DFT-r2SCAN predicts that As4Pt4Zr3(110) surface (P-43m) has a workfunction of 4.19 eV.

DFT-r2SCAN gives the (101) surface of ZrSn (Cmcm) a workfunction of 4.25 eV.

DFT-r2SCAN predicts that the (110) surface of Lu2CuAl (P4/mmm) has a workfunction of 3.68 eV.

DFT-r2SCAN gives Cu3Mg(221) surface (Pm-3m) a workfunction of 4.20 eV.

r2SCAN+rVV10 gives CsGaIn5Pt3(0001) surface (P-3m1) a workfunction of 2.36 eV.

DFT-r2SCAN predicts that Ga3Mn(100) surface (P42/mnm) has a workfunction of 4.17 eV.

DFT-r2SCAN predicts that As2Zr(211) surface (I4/mcm) has a workfunction of 4.70 eV.

DFT-r2SCAN gives B2Co2Dy(001) surface (I4/mmm) (another cut, no spin) a workfunction of 2.00 eV.

DFT-r2SCAN gives Al2C2Cr(40-1) surface (C2) a workfunction of 4.64 eV.

DFT-r2SCAN gives Co2NiTi(212) surface (P4/mmm) a workfunction of 4.35 eV.

DFT-r2SCAN gives Ru2ScZr(110) surface (Fm-3m) a workfunction of 4.14 eV.

DFT-PBEsol gives N5Sc4Zr(001) surface (I4/mmm) a workfunction of 2.91 eV.

DFT-r2SCAN predicts that SbSn2Y3Zr2(011) surface (Cmcm) has a workfunction of 3.50 eV.

DFT-r2SCAN predicts that NiSi2Zr(102) surface (P4/nmm) has a workfunction of 4.37 eV.

DFT-r2SCAN gives the (010) surface of ZrS (C2/m) a workfunction of 3.43 eV.

DFT-r2SCAN gives TeZr(0001) surface (R-3m) a workfunction of 5.07 eV.

DFT-r2SCAN gives GaGe3Nb5(10-11) surface (P63/mcm) a workfunction of 4.07 eV.

DFT-r2SCAN gives In2PtSc3(11-20) surface (P-3m1) a workfunction of 4.12 eV.

DFT-r2SCAN predicts that HfSiZr2(120) surface (P42/n) has a workfunction of 3.67 eV.

DFT-r2SCAN gives MoNb4S4(110) surface (I4/m) a workfunction of 3.56 eV.

DFT-r2SCAN gives the (210) surface of ZrPt (P4/nmm) a workfunction of 3.79 eV.

DFT-r2SCAN gives Bi2Pd(010) surface (Pnnm) a workfunction of 4.28 eV.

DFT-r2SCAN gives cubic Laves phase Al2La(100) surface a workfunction of 3.15 eV.

DFT-r2SCAN gives the (061) surface of Pd3Pb3Bi4 (Cmcm) a workfunction of 4.05 eV.

DFT-r2SCAN gives the (021) surface of YGe3 (Cmcm) a workfunction of 4.49 eV.

DFT-r2SCAN predicts that Al5Co24(110) surface (I-43m) has a workfunction of 4.61 eV.

DFT-PBEsol gives InLa4RbTe4(001) surface (P2/m) a workfunction of 1.09 eV.

DFT-r2SCAN gives Co4FeMn3(103) surface (P4/mmm) a workfunction of 4.32 eV.

DFT-r2SCAN predicts that PtRhSb(101) surface (Pnma) has a workfunction of 4.76 eV.

DFT-r2SCAN predicts that Cu3Se2(211) surface (Imma) has a workfunction of 5.28 eV.

DFT-r2SCAN predicts that K2S4W3(110) surface (Pm-3m) has a workfunction of 3.21 eV.

DFT-r2SCAN gives C2HfTi2(01-15) surface (R-3m) a workfunction of 3.73 eV.